Simulation summary

Task: estimate the r2SCAN+rVV10 result for a slab model of the orthorhombic Pca21 HfO$_{2}$ (110) surface (free-standing, 8 cation layers) (polar along c, each face carrying 1 HCl per 36 Å² surface cell) (remark: not checked against measurements).
Answer: surface stress along the cell's 5.04 Å edge (positive if tensile) -1.71 N/m, surface stress perpendicular to the cell's 5.04 Å edge (positive if tensile) 0.67 N/m and magnitude of the shear surface stress along the cell's 5.04 Å edge 0.01 N/m